{"formula": "amorphous ternary oxide containing indium and zinc in a mole ratio of 1 to 1", "case": "O atom (bonded to 3 In and 1 Zn; 2.49 Å from the defect) at an O vacancy holding one H (charge -1; as H on metal; the missing O was bonded to 4 In; nearest metals In at 1.9 Å, In at 2.1 Å, In at 2.3 Å, In at 2.6 Å and Zn at 3.1 Å)", "xc": "r2SCAN", "remark": "such values missed their lab check; a learned potential made the glass; it may ionize in a larger cell; metals trap two of the electrons, and in HSE06 such forms are almost never as stable as charge +1", "¹⁷O quadrupolar coupling constant C_Q [MHz]": 2.55, "asymmetry parameter η of the electric field gradient tensor": 0.25}
{"formula": "freestanding (100)-oriented brookite (Pbca) TiO2 film 6 cation layers thick", "case": "indexed on a 9.2 × 5.4 × 5.1 Å cell, with 1 H2O taken up on each face per 28 Å² cell", "xc": "PBEsol on r²SCAN+rVV10 geometries", "remark": "the same calculation in r2SCAN+rVV10 missed its lab check", "surface energy γ (mean of both faces, relative to the crystal and free H2O at 0 K) [J/m²]": 0.26, "integral adsorption energy per H2O, starting from the uncovered film (negative for exothermic uptake) [eV]": -1.296}
{"formula": "amorphous ternary oxide containing indium and zinc in a mole ratio of 1 to 5", "case": "O atom (bonded to 1 In and 3 Zn; 3.04 Å from the defect) at an O vacancy holding one H (charge -1; as H on metal; the missing O was bonded to 1 In and 3 Zn; nearest metals Zn at 1.8 Å, Zn at 2.2 Å, In at 2.3 Å, Zn at 2.5 Å and Zn at 3.1 Å)", "xc": "r2SCAN", "remark": "not checked against measurements; a learned potential made the glass; it may ionize in a larger cell; metals trap two of the electrons, and in HSE06 such forms are almost never as stable as charge +1; without the cell's charged background, about 0.2 eV higher per unit of positive charge; with the core hole its sign may differ", "ΔEB(O 1s, initial state) with respect to the pristine-film O average [eV]": 0.07, "change in the atom's initial-state O 1s binding energy on introducing the defect [eV]": -0.17}
{"formula": "Cu (111), bare", "case": "AlCl3 adsorbed on a full inhibitor layer of butanethiol (bound by BuSH → C4H9S* + ½ H2; 6.1 per nm²), less one molecule per cell,, 1.48 nm² cell", "xc": "transition-state theory on r²SCAN+rVV10", "remark": "not checked against measurements; the adsorbed precursor has a lower state, perhaps behind a barrier; with estimated vibrations", "molecular desorption activation energy from the local Arrhenius slope at 250 °C [eV]": 0.47, "log10 of the prefactor of molecular desorption in s⁻¹ at 250 °C": 16.1, "log10 of the rate coefficient for molecular desorption in s⁻¹ at 150 °C": 10.5, "log10 of the rate coefficient for molecular desorption in s⁻¹ at 250 °C": 11.6, "log10 of the rate coefficient for molecular desorption in s⁻¹ at 350 °C": 12.3}
{"formula": "cluster of 6 Au atoms on adsorbate-free Ge(100) in the p(2×2) buckled-dimer reconstruction", "case": "lowest form found, unreacted with the surface", "xc": "r²SCAN+rVV10", "remark": "this method missed its lab check; may include a change of the surface itself; rests on an intact structure that is metastable against reacting with the surface", "energy released per atom when isolated adatoms aggregate into the cluster (positive if exothermic) [eV]": 0.35, "E_(N−1) + E1 − EN (adsorbed clusters and isolated adatom) [eV]": 0.73}
{"formula": "Al3V", "sg": "I4/mmm, No. 139", "case": "0.2 at.% excess Al, D022 structure", "xc": "PBEsol + transition-state theory with r²SCAN vibrations", "remark": "the same calculation in r2SCAN missed its lab check on diffusion in compounds; a lower path may exist", "Arrhenius activation energy of the basal-plane mass-transport diffusion coefficient of Al (not the tracer coefficient) at 300 °C [eV]": 2.91, "log10 of the mass-transport (not tracer) diffusion coefficient of Al in cm²/s at 100 °C in the basal plane": -39.5, "log10 of the mass-transport (not tracer) diffusion coefficient of Al in cm²/s at 300 °C in the basal plane": -25.8, "log10 of the mass-transport (not tracer) diffusion coefficient of Al in cm²/s at 400 °C in the basal plane": -22.0}
{"formula": "hydroxylated wurtzite ZnO(0001), with 5.6 bridging OH per nm²", "case": "O atom (in C2H5O3Zn; bonded to O and C) of the adsorbed product of the step O-ZnEt* + O3 → O-Zn(CH2CH2-OOOH)* (earlier: ZnEt2 binds at O-H and loses Et as C2H6), coverage 0.92 per nm²", "xc": "r²SCAN on r²SCAN+rVV10 geometries", "remark": "the slab has an unscreened polarization field; the product may have lower forms; less sure, as electrons probably drifted into a level that the hole pulls down", "net Bader charge of the core-ionized oxygen atom, core-hole charge included [e]": -0.33, "core-hole-induced increase in the adsorbate's Bader electron count (overestimates CT)": 0.32}
{"formula": "reaction Al(N(CH3)2)(CH3)2* → Al(N(CH3)2)(CH3)* + CH3* on Al-terminated Al3Ta(110)", "xc": "harmonic transition-state theory on rev-vdW-DF2", "remark": "this method missed its lab check on barriers; an earlier saddle may be higher; no saddle was found on the path", "200 °C forward rate constant, log10(k/s⁻¹)": 13.0, "300 °C forward rate constant, log10(k/s⁻¹)": 13.1, "400 °C forward rate constant, log10(k/s⁻¹)": 13.1, "log10(k_rev/s⁻¹) at 300 °C, per site at unit coverages": 12.3, "log10 of the reaction probability per gas-surface collision at 300 °C": 0.0}
{"formula": "the reaction CH2NCH2* → CH2NCH* + H* on Ni/Si-terminated NiSi(111)", "xc": "optB88-vdW//rev-vdW-DF2", "remark": "the same calculation in rev-vdW-DF2 missed its lab check", "transition-state energy relative to the adsorbed reactant [eV]": 1.32}
{"formula": "Cu at the (310)[001] Σ5 STGB of bcc Mo", "case": "1.27 solute atoms per nm²", "xc": "RPBE", "remark": "the same calculation in r2SCAN missed its lab check", "strongest-binding-site segregation energy, relative to the most stable site in bulk Mo (negative if bound) [eV]": -0.47}
{"formula": "CFCOH* → CFCO* + H* on Rh(211)", "xc": "rev-vdW-DF2", "remark": "not checked against measurements", "reaction energy with each species adsorbed separately [eV]": -0.29}
{"formula": "tetragonal P42/nmc Hf0.5Zr0.5O2 with Y and Ta substituting 6.25% and 6.25% of the cations, respectively", "case": "stress-free, one quasi-random Hf14Zr14Y2Ta2O64 cell", "xc": "LDA", "remark": "not checked against measurements", "direction-averaged optical permittivity": 5.39}